Computed values

At the HSE06+D3 level, NaAgTeI6 (R3) shows a Hill-averaged shear modulus G_H of 4.60 GPa, a VRH Young's modulus of 11.81 GPa, an E_mix (ref. Ag2TeI6 and Na2TeI6, both R-3) of 2.913 meV atom⁻¹ and an isotropic Poisson ratio (VRH) of 0.285.
At the r2SCAN+D3(BJ) level, Ta5S8 (C2/m) shows a formation energy per atom of -1.27 eV atom⁻¹.